When a C dangling bond (backed by three Si, a C adatom over a second-layer C) with P in place of the C near the interface of SiO2 on the polar faces of 4H-SiC (0.4 Å into the amorphous SiO2 from interface 1, the Si face, (0001), of 4H-SiC against SiO2) is calculated with HSE (remark: one site in one model; this method missed its lab check), the P-31 Fermi-contact coupling constant of the atom with the highest spin density, charge state +1 is 138.4 MHz.